Simulation summary

DFT-PBE gives substitutional Ga on the Sn site (Ga_Sn) (site 2 of 2) in Ag5InSn2 (Pmm2) (dopant: Ga, 25%) an a-axis lattice constant of 4.801 Å, a unit-cell parameter b of 6.394 Å, a unit-cell edge length c of 5.266 Å, a ⟨dNN⟩ (dopant site, 12-fold coordination) of 2.982 Å and a volume change per atom of -2.236 %. DFT-r2SCAN predicts that substitutional Zr on the Nb site (Zr_Nb) in MgTaNbO6 (P-42_1m) (1 in every 4 substituted) has an a-axis lattice constant of 4.741 Å, a unit-cell edge length c of 9.253 Å, a ⟨dNN⟩ (dopant site, 6-fold coordination) of 2.084 Å and a volume change per atom of 1.359 %. rev-vdW-DF2 gives substitutional As on the Se site (As_Se) (next to 3 W) in TaWSe4 (P-6m2) (6.25% As-doped, under +0.5% (0001) epitaxial strain) an a-axis lattice constant of 3.380 Å, a unit-cell edge length c of 12.65 Å, a ⟨dNN⟩ (dopant site, 3-fold coordination) of 2.558 Å and a volume change per atom of -1.990 %. DFT-PBE predicts that tetragonal zircon BiVO4 has an a-axis lattice constant of 7.398 Å, a unit-cell edge length c of 6.480 Å, a theoretical density of 6.066 g/cc, an average nearest-neighbor distance ⟨dNN⟩ of 1.845 Å and a shortest interatomic distance of 1.730 Å. Experiment gives it a = 7.3, c = 6.457 Å (zircon) and a density of 6.25 g/cm³ (dreyerite, X-ray).